{"compound": "La18Ir3CoNi2", "space_group": "P-1", "system": "external pressure of 6 GPa", "method": "r²SCAN", "DOS within ~0.4 eV of EF [states/eV per atom]": 1.000}
{"compound": "TaNbRu2Cu4", "space_group": "Pmm2", "system": "[001] axis strained uniaxially by -2%", "method": "r²SCAN", "longest center-to-vertex distance in the Ta coordination polyhedron [Å]": 2.699, "mean lateral strain ε_lat [%]": 0.782}
{"compound": "CdCu2O3", "space_group": "Pmmn", "method": "MS0", "DOS within ~0.4 eV of EF [states/eV per atom]": 0.276}
{"compound": "Li8SnGeO8", "space_group": "Amm2", "system": "+1.5% shear strain between [010] and [001]", "method": "r²SCAN", "conduction-band effective mass [m₀]": 0.61}
{"compound": "TiMo3S2Te6", "space_group": "P3m1", "system": "at 3 GPa", "method": "LDA", "DOS within ~0.4 eV of EF [states/eV per atom]": 0.345}
{"compound": "BaMg2Si2O7", "space_group": "C2/c", "method": "HSE06", "calculated minimum direct energy gap [eV]": 6.573, "hole effective mass mh* harmonically averaged over directions [m₀]": 5.162}
{"compound": "Ti8Cr", "space_group": "I4/mmm", "method": "BEEF-vdW", "E_form [eV/atom]": 0.09}
{"compound": "CsTaCl6", "space_group": "C2/m", "method": "PET-OMat-S (machine-learned potential)", "lowest q = 0 optical phonon frequency ν_opt (minus sign if imaginary) [cm-1]": 22.52}
{"compound": "LiYbCd", "space_group": "P-6m2", "system": "[11-20] axis strained uniaxially by -4.5%", "method": "PBEsol", "remark": "doubtful", "strain-induced change in total energy [meV atom⁻¹]": 6.143}
{"compound": "In2Al6Sb5As3", "space_group": "P3m1", "method": "r²SCAN", "a-axis length [Å]": 4.297, "length of lattice vector c [Å]": 28.36, "calculated density [g cm⁻³]": 4.487, "average distance from each atom to its closest neighbor [Å]": 2.598, "minimum first-shell distance around As [Å]": 2.462, "longest center-to-vertex distance in the As coordination polyhedron [Å]": 2.662}
{"compound": "gadolinium fluoride", "space_group": "P6_3/m", "method": "WC", "maximum atom-resolved spin moment [Bohr magnetons]": 6.923}
{"compound": "C3H5F5NNb", "space_group": "Pna2_1", "method": "LDA", "calculated bandgap [eV]": 4.42}
{"compound": "NbRu2CoAl2", "space_group": "Pmma", "method": "PBEsol", "atomic volume [Å³ per atom]": 13.5}
{"compound": "BaPbMnO4", "space_group": "Fmm2", "system": "on the lattice of BaCaMnO4", "method": "PBEsol", "remark": "doubtful: it relaxed to a cell whose proportions differ from the given one's by over 8%", "conduction-band effective mass [m₀]": 0.42}
{"compound": "UAuSb2", "space_group": "P4/nmm", "system": "biaxial ε∥ = +2%, (001) plane", "method": "r2SCAN+SOC", "DOS within ~0.4 eV of EF [states/eV per atom]": 0.741, "maximum atom-resolved spin moment [Bohr magnetons]": 2.362, "largest absolute orbital contribution to an atom's magnetic moment [Bohr magnetons]": 1.779}
{"compound": "C14H8Fe2N6O4S4", "space_group": "P-1", "system": "at 8 GPa", "method": "DD-RSH-CAM", "maximum atom-resolved spin moment [Bohr magnetons]": 3.657}